Cl-terminated Si0.5Ge0.5(100)-(2×1) (one Cl per dimer atom), reaction Cl* + Si3H8 → H* + SiH(SiH3)2Cl, 1.22 nm² supercell by r2SCAN+rVV10 (remark: one random arrangement of the alloy) -> H–Ge bond length of the newly formed bond in the product 1.53 Å